Computed values

crystal, symmetry, method, states at the Fermi level per eV per atom of its element (Zr 4d), states at the Fermi level per eV per atom of its element (Mo 4d), states at the Fermi level per eV per atom of its element (Bi 6s), states at the Fermi level per eV per atom of its element (Bi 6p)
Zr₆MoBi₂ intermetallic, "P6̄2m, #189", r2SCAN, 0.68, 0.49, 0.005, 0.073